Simulation summary

compound  symmetry  case  theory  remark  result
CaMg4SnBi2  Amm2  -  strained cells' stresses (r2SCAN)  -  longitudinal modulus, as AMSET was given it 63 GPa
chalcopyrite In0.5Ga0.5Sb  -  -  r2SCAN+rVV10  -  volume 31 Å³/atom
CdGeN2  Pna21  -  DFT-r2SCAN  -  change of the mean refractive index with pressure -7.41 10⁻³ per GPa; largest stress-optic coefficient 6.74 per TPa; largest acousto-optic figure of merit for longitudinal sound 9.57 10⁻¹⁵ s³/kg; largest Brillouin figure n⁷p²/ρv 261.4 10⁻⁹ m² s/kg
Hf3ZrB4  Pmm2  (001) surface  DFT-r2SCAN  -  surface energy 1.7 J/m2
Ir6Sn5Bi  P31m  -  DFT-r2SCAN  -  energy of formation -0.2 eV/atom
Pd3PtI4Br4  P21  -  DFT-r2SCAN  -  bulk modulus 7 GPa
CsKI2  R-3m  -  r2SCAN+rVV10  -  change of the mean refractive index with pressure 39.08 10⁻³ per GPa; largest stress-optic coefficient 25.2 per TPa; largest acousto-optic figure of merit for longitudinal sound 35.17 10⁻¹⁵ s³/kg; largest Brillouin figure n⁷p²/ρv 271.7 10⁻⁹ m² s/kg
LiGaTi2O6  R3  -  DFT-r2SCAN  -  energy of formation -2.9 eV/atom
TiGe7O16  Cmmm  temperature: 300, mass of: Ti, mass: 54.9  Boltzmann equation in r2SCAN, with Ti's mass set to 54.9  -  share of the heat-carrying phonons' scattering that is by four-phonon collisions at 300 K by the Boltzmann equation in r2SCAN, with one element's mass changed 3.7 %; free path beyond which half of the heat is carried at 300 K by the Boltzmann equation in r2SCAN, with one element's mass changed 71.2 nm; lattice thermal conductivity along a at 300 K by the Boltzmann equation in r2SCAN, with one element's mass changed 24.96 W/(m K); lattice thermal conductivity along b at 300 K by the Boltzmann equation in r2SCAN, with one element's mass changed 24.86 W/(m K); lattice thermal conductivity along c at 300 K by the Boltzmann equation in r2SCAN, with one element's mass changed 30.88 W/(m K)
MgBeF4  Cmcm  -  r2SCAN+rVV10  -  density 2.94 g/cm³; energy above competing phases 34 meV/atom; cohesive energy 5.19 eV/atom
α-Li3CrF6  -  -  DFT-HSE06  -  calculated least direct gap 6.10 eV; density 3.08 g/cm³
Y2SnSe2  P4/nmm  -  r2SCAN, for the best-conducting or the mean polarisation  above a zero of ε1 at 2.04 eV that is too damped to count  energy of the lowest plasmon for the best-conducting or the mean polarisation 16.32 eV
ordered Ge0.125Si0.875  P-43m  -  DFT-r2SCAN  -  bulk modulus 94 GPa
delafossite AuAlO2  R-3m  -  DFT-r2SCAN  -  mean linear thermal expansion at 300 K in the full quasi-harmonic approximation by r2SCAN 7.4 10⁻⁶/K; share of the positive part of the expansion at 300 K that modes with a negative Grüneisen parameter cancel, by r2SCAN 0.00 %; ratio of the lattice thermal conductivity to the linear expansion at 300 K in r2SCAN 5.31 MW/m
SnSb2  P4/nmm  -  r2SCAN+rVV10, for the best-conducting or the mean polarisation  -  energy of the lowest plasmon for the best-conducting or the mean polarisation 5.01 eV
Ti2SnO6  P-31m  -  DFT-r2SCAN  -  energy of formation -2.8 eV/atom
FePdP  Pnma  -  DFT-r2SCAN  -  density 8.50 g/cm³; energy above competing phases 61 meV/atom; cohesive energy 4.42 eV/atom; states at Fermi level 0.34 per eV per atom
W3Si2O13  R-3  -  DFT-r2SCAN  without LO-TO splitting  top optical phonon 1218 cm-1
Sr3Ta2O8  C2/c  (111) slab  DFT-r2SCAN  -  surface energy 0.7 J/m2
chalcopyrite ZnSiP2  I-42d  -  DFT-HSE06  -  least vertical distance from the electrons' band to the next, near its edge, in HSE06, up to 5 eV 0.53 eV
LuHfC2  R-3m  -  DFT-r2SCAN  -  volume 13 Å³/atom
Cs5ScWO4(BO3)2  P21  (001) surface  DFT-r2SCAN  -  surface energy 0.2 J/m2
TlHoS2  R-3m  -  a model fitted to full electron-phonon transport (PBEsol, on bands fitted to HSE06's)  -  best power factor with electrons, as a mean over directions, by a model fitted to full matrix elements 6.4 μW/(cm K²)
CdGa2SnN4  Pmn21  -  DFT-r2SCAN  -  bulk modulus 162 GPa
BeW6O12  P1  -  DFT-r2SCAN  -  volume 13 Å³/atom
Mg6Sn2NH  Fm-3m  -  DFT-r2SCAN  -  bulk modulus 65 GPa
TiMnCo4Zn2  P4/mmm  -  DFT-PBEsol  -  shear modulus 89 GPa; Young's modulus 234 GPa
Cu2In3Sn  Fmm2  (110) slab  DFT-PBEsol  -  work function 4.1 eV
ordered Cd0.5Zn0.5I2  I41cd  -  DFT-r2SCAN  -  energy of formation -0.7 eV/atom
Ba2AgCd2V3O12  I41/acd  -  DFT-HSE06  -  calculated least direct gap 4.17 eV; calculated band gap with spin-orbit coupling 4.12 eV
Si41C39  P-4  -  DFT-r2SCAN  -  energy of formation -0.2 eV/atom
Na8Li(CN2)3(N3)3  R3m  -  r2SCAN, of the electrons alone, at long wavelengths  -  birefringence 0.029; refractive index 1.580